r²SCAN+rVV10 run on amorphous GeSe₂ network, reaction Se-Se + HBr → Se-Br + H-Se of one molecule with one Se-Se bond, at one 2.35 Å bond picked as typical, with the attacked Se bonded to 1 Se and 1 Ge, and the leaving Se to 1 Se and 1 Ge at an angle of 91° to the bond, with the molecule beside it, before it reacts (remark: a learned potential made the glass) finished: atoms-in-molecules (AIM) charge on the Se undergoing attack = -0.23 e, QTAIM charge of the leaving Se atom = -0.20 e, QTAIM charge of the molecule's Br atom = -0.26 e, Bader charge on the transferred H atom = 0.18 e